Calculated properties

## Br6 Ca6 O2 S1 (P-31m)
SevenNet-l3i5+D3(BJ) (machine-learned potential) results
elastic stiffness constant C44: 5.00 GPa
ν_H: 0.289